DFT results

Within DFT (r2SCAN), a (0001) slab of hexagonal LaNiGe [P$\bar{6}$m2] (spin-paired calculation) is found to have a workfunction of 1.72 eV.

Within DFT (r2SCAN), a (331) slab of Heusler YPd$_{2}$Bi is found to have a workfunction of 4.00 eV.